Simulation summary

otherwise H-covered Ge(110), reaction Si2H6(g) → Si2H5* + H* (dissociative adsorption) at two bonded surface atoms (bare Ge and bare Ge), 1.36 nm² cell
functional: rev-vdW-DF2//r²SCAN+rVV10
remark: not checked against measurements
energy of adsorption before reaction, with negative values for bound states: -0.38 eV
energy change on going from the separated reactants to the product: -1.27 eV

otherwise hydrogen-covered silicon (110) surface, reaction GeCl4(g) → GeCl3* + Cl* (dissociative adsorption) at two top atoms that surface each other across a trough (bare Si and bare Si), 1.25 nm² cell
functional: HSE06-D3(BJ)//r²SCAN+rVV10
remark: not checked against measurements
energy of adsorption before reaction, with negative values for bound states: -0.51 eV
energy change on going from the separated reactants to the product: -3.16 eV

α-cristobalite SiO2(101) with 4.9 single silanols per nm², reaction O-H* + Hf(OEt)4 → O-Hf(OEt)3* + EtOH (first ligand exchange), 1.63 nm² cell
functional: r²SCAN+rVV10
remark: not checked against measurements
energy of adsorption before reaction, with negative values for bound states: -1.75 eV
E(separated products) − E(separated reactants): -1.26 eV
overall reaction energy at the best site found, separated reactants to separated products: -1.34 eV
reaction energy from separated reactants to adsorbed products, before desorption: -2.26 eV
E_des of the gaseous product: 1.00 eV

otherwise H-covered Si(110), reaction GeH4(g) → GeH3* + H* (dissociative adsorption; GeH3 goes to the Si atom and H to the Ge atom) at two bonded surface atoms (bare Si and bare Ge), 1.25 nm² cell
functional: rev-vdW-DF2//r²SCAN+rVV10
remark: not checked against measurements
energy of adsorption before reaction, with negative values for bound states: -0.34 eV
energy of the product at the best site found, relative to the separated reactants: -1.91 eV